hydroxylated m-ZrO2(-111) slab carrying 4.5 bridging OH per nm², bis(tert-butylimido)bis(dimethylamido)molybdenum adsorbed, in-plane cell area 1.33 nm² | r2SCAN+rVV10 (remark: includes a rearrangement of the surface) | shortest distance from the molecule's N to the surface's Zr 2.40 Å | shortest distance from the molecule's Mo to the surface's O 2.29 Å | shortest distance from the molecule's N to the surface's H 1.72 Å | elongation of the molecule's most stretched Mo-N bond on adsorption 11 % | net Bader charge of the adsorbed molecule 0.06 e